When a Ge_Si center in LaPt₃Si (Pmm2, no. 25) (substituted fraction x = 1/6) is calculated with r2SCAN+D3(BJ), the near-Fermi-level density of states (DOS, window half-width ≈ 0.4 eV) is 0.484 states/eV per atom.
When CoNi₂Si₆ (C2/m, no. 12) is calculated with WC, the near-Fermi-level density of states (DOS, window half-width ≈ 0.4 eV) is 0.182 states/eV per atom.
We ran PBEsol on Hf substituting for Zr in C15 ZrMo2 (Fd-3m) (12.5% Hf) and found that its near-Fermi-level density of states (DOS, window half-width ≈ 0.4 eV) is 0.611 states/eV per atom.
We ran PW91 on a neutral Si vacancy in V6GeSi (Pm-3) (32-atom cell) and found that its near-Fermi-level density of states (DOS, window half-width ≈ 0.4 eV) is 1.262 states/eV per atom.
We ran PBE on a B_C center in Nb₂CAs MAX phase (12.5% B substitution) and found that its near-Fermi-level density of states (DOS, window half-width ≈ 0.4 eV) is 0.334 states/eV per atom.
We ran RPBE on Au₃Ag₃Sn₂ (P6̄m2, no. 187) (remark: doubtful) and found that its near-Fermi-level density of states (DOS, window half-width ≈ 0.4 eV) is 0.264 states/eV per atom.
When Ti₃NbC₂ (Imm2, no. 44) is calculated with WC, the near-Fermi-level density of states (DOS, window half-width ≈ 0.4 eV) is 0.620 states/eV per atom.
We ran GFN1-xTB (tight binding) on a neutral Se vacancy (site 2 of 4) in NbW3Se8 (Pmm2) (24-atom cell) and found that its near-Fermi-level density of states (DOS, window half-width ≈ 0.4 eV) is 0.199 states/eV per atom.
When a neutral Vac_C center in Ti₂CN (R3̄m, no. 166) (28 atoms per supercell) is calculated with PBE, the near-Fermi-level density of states (DOS, window half-width ≈ 0.4 eV) is 0.330 states/eV per atom.
We ran PBE on a neutral Va_Nb center in NbVC₂ (R3̄m, no. 166) (28 atoms per supercell) and found that its near-Fermi-level density of states (DOS, window half-width ≈ 0.4 eV) is 0.388 states/eV per atom.
When Na₂Al₂SiGe (P4mm, no. 99) is calculated with BLYP, the near-Fermi-level density of states (DOS, window half-width ≈ 0.4 eV) is 0.139 states/eV per atom.
We ran r2SCAN on a neutral Cᵢ center in Ge₃C (P2/m, no. 10) (32 atoms per supercell) and found that its near-Fermi-level density of states (DOS, window half-width ≈ 0.4 eV) is 0.203 states/eV per atom.
We ran r2SCAN on Ge₂SiC (P3m1, no. 156) and found that its near-Fermi-level density of states (DOS, window half-width ≈ 0.4 eV) is 0.122 states/eV per atom.
When Ga₅Al₃N₃Sb₃As₂ (P3m1, no. 156) is calculated with LDA, the near-Fermi-level density of states (DOS, window half-width ≈ 0.4 eV) is 0.213 states/eV per atom.
When NbMo₃S₄Se₄ (Pm, no. 6) is calculated with r2SCAN, the near-Fermi-level density of states (DOS, window half-width ≈ 0.4 eV) is 0.297 states/eV per atom.
When In substituting for Si in GeSiCSn (R3m) (1 in 7) is calculated with PBE, the near-Fermi-level density of states (DOS, window half-width ≈ 0.4 eV) is 0.124 states/eV per atom.
When a C_B center in Fe₂AlB₂ MAB phase (25% C substitution) is calculated with r2SCAN, the near-Fermi-level density of states (DOS, window half-width ≈ 0.4 eV) is 0.271 states/eV per atom, the spin polarization near the Fermi level is -23.20 %, the cell spin magnetic moment is 5.96 Bohr magnetons and the highest spin magnetic moment among all atomic sites is 1.602 Bohr magnetons.
We ran PBE on a Fe_Ru center (site 1 of 7) in Ru₁₁Pt (Pmm2, no. 25) (9.09% Fe substitution) and found that its near-Fermi-level density of states (DOS, window half-width ≈ 0.4 eV) is 0.946 states/eV per atom, its spin polarization near the Fermi level is 3.19 %, its cell spin magnetic moment is 1.993 Bohr magnetons and its highest spin magnetic moment among all atomic sites is 2.284 Bohr magnetons.
When VMo₃N₄ (P3̄m1, no. 164) (-1% biaxial strain in the (0001) plane) is calculated with LDA, the near-Fermi-level density of states (DOS, window half-width ≈ 0.4 eV) is 0.408 states/eV per atom.
When a Mg_Pb center in Ti₃Pb (P6₃/mmc, no. 194) (biaxial ε∥ = +1.2% on (0001), 16.7% Mg) is calculated with LDA, the near-Fermi-level density of states (DOS, window half-width ≈ 0.4 eV) is 1.255 states/eV per atom.
When NaCl-type SnAs is calculated with PBE, the near-Fermi-level density of states (DOS, window half-width ≈ 0.4 eV) is 0.382 states/eV per atom, the Hill shear modulus is 33.79 GPa, the Young's modulus E in the Hill approximation is 86.14 GPa, the c11 is 139.4 GPa, the c12 is 25.79 GPa and the c44 is 23.53 GPa.
We ran r2SCAN on a neutral Si vacancy (site 3 of 5) in Co3Ni2Si10 (C2/m) (45-atom cell) and found that its near-Fermi-level density of states (DOS, window half-width ≈ 0.4 eV) is 0.273 states/eV per atom.
Experiment gives Mn2P (P-62m) an ordered moment of 0.02 μB (hexagonal, for Mn, 4.2 K, Mn I site). We ran r2SCAN+rVV10 on Mn₂P (P6̄2m, no. 189) and found that its near-Fermi-level density of states (DOS, window half-width ≈ 0.4 eV) is 0.580 states/eV per atom, its spin polarization near the Fermi level is -61.61 % and its highest spin magnetic moment among all atomic sites is 3.144 Bohr magnetons.
When a neutral Vac_Al center (3-fold site) in NiAl₄ (R3̄m, no. 166) (35 atoms per supercell) is calculated with PBE, the near-Fermi-level density of states (DOS, window half-width ≈ 0.4 eV) is 0.433 states/eV per atom.